When Li5Tc3O13 (P21) is calculated with DFT-r2SCAN, the Bader charge of O is -0.95 e.
We ran DFT-r2SCAN on the lithium palladium oxide Li2Pd3O7 (C2/m, no. 12) and found that its Bader charge of O is -0.89 e.